First-principles data

Calculations on a neutral palladium antisite on the silver site (Pd_Ag) (site 3 of 3) in Pd3Ag5 (Cmmm, no. 65) (cell size N_atoms = 32) with HSE06 hybrid DFT yield a density of electronic states g(E) within roughly 0.4 eV on either side of the Fermi level of 0.256 states/eV per atom. With r2SCAN meta-GGA, we obtain for Co6Ga5Al (Cmmm, no. 65) a density of electronic states g(E) within roughly 0.4 eV on either side of the Fermi level of 0.562 states/eV per atom. With MVS, we obtain for boron on the carbon site (B_C) (next to 2 Hf and 4 V) in Hf2VC3 (I4/mmm, no. 139) (1 of 15 replaced) a density of electronic states g(E) within roughly 0.4 eV on either side of the Fermi level of 0.300 states/eV per atom. Calculations on Ag substituting for Li in Li3LaNb4O12 (Im-3) (1 in 6) with DFT-LDA yield a density of electronic states g(E) within roughly 0.4 eV on either side of the Fermi level of 0.196 states/eV per atom. Calculations on ScB4 (P4/mbm) with HSE06 hybrid DFT yield a density of electronic states g(E) within roughly 0.4 eV on either side of the Fermi level of 0.101 states/eV per atom. Calculations on a neutral V interstitial in RbMnVBr6 (P312) (27-atom cell) with DFT (PBEsol) yield a density of electronic states g(E) within roughly 0.4 eV on either side of the Fermi level of 0.486 states/eV per atom, a spin polarization near the Fermi level of 99.93 %, a total magnetic moment per cell of 26 μ_B and a largest local magnetic moment (spin contribution) of 4.435 μ_B. With vdW-DF-C09, we obtain for MoOI4 (P1, no. 1) a density of electronic states g(E) within roughly 0.4 eV on either side of the Fermi level of 0.557 states/eV per atom. Calculations on cadmium on the copper site (Cd_Cu) (next to 8 Al and 4 Pt) in Pt3Cu2Al3 (P4mm, no. 99) (1 of 8 replaced) with DFT (PBEsol) yield a density of electronic states g(E) within roughly 0.4 eV on either side of the Fermi level of 0.382 states/eV per atom. Calculations on Ti6AlPb (P-3m1) with r2SCAN meta-GGA yield a density of electronic states g(E) within roughly 0.4 eV on either side of the Fermi level of 1.002 states/eV per atom. Calculations on Co substituting for Ni in NbNiB (P-62m) (1 in 9) with HSE06 hybrid DFT yield a density of electronic states g(E) within roughly 0.4 eV on either side of the Fermi level of 0.283 states/eV per atom, a spin polarization near the Fermi level of -1.64 %, a total magnetic moment per cell of 1.935 μ_B and a largest local magnetic moment (spin contribution) of 1.764 μ_B. Calculations on aluminum on the gallium site (Al_Ga) in Ba2RuIrGa6 (Fm-3m, no. 225) (1 of 24 replaced) with DFT (PBEsol) yield a density of electronic states g(E) within roughly 0.4 eV on either side of the Fermi level of 0.363 states/eV per atom. Calculations on mercury on the indium site (Hg_In) in BaInO3 (Pm-3m, no. 221) (1 of 7 replaced) with SG4 yield a density of electronic states g(E) within roughly 0.4 eV on either side of the Fermi level of 0.754 states/eV per atom. With HISS, we obtain for a neutral zirconium interstitial (Zr_i) in Zr3VC2 (P63/mmc, no. 194) (cell size N_atoms = 36) (remark: not the ground state) a density of electronic states g(E) within roughly 0.4 eV on either side of the Fermi level of 0.343 states/eV per atom, a spin polarization near the Fermi level of -22.27 %, a total magnetic moment per cell of 15.36 μ_B and a largest local magnetic moment (spin contribution) of 2.637 μ_B. With r2SCAN+rVV10, we obtain for mercury on the gallium site (Hg_Ga) in D03 Fe3Ga (1 of 8 replaced) a density of electronic states g(E) within roughly 0.4 eV on either side of the Fermi level of 0.744 states/eV per atom, a spin polarization near the Fermi level of -55.63 %, a total magnetic moment per cell of 61.84 μ_B and a largest local magnetic moment (spin contribution) of 2.748 μ_B. Calculations on Fe2Co (P-6m2, no. 187) with DFT (PBEsol) yield a density of electronic states g(E) within roughly 0.4 eV on either side of the Fermi level of 1.608 states/eV per atom. Calculations on copper on the nickel site (Cu_Ni) in HfTiNi4 (F-43m, no. 216) (1 of 16 replaced) with BEEF-vdW yield a density of electronic states g(E) within roughly 0.4 eV on either side of the Fermi level of 1.179 states/eV per atom.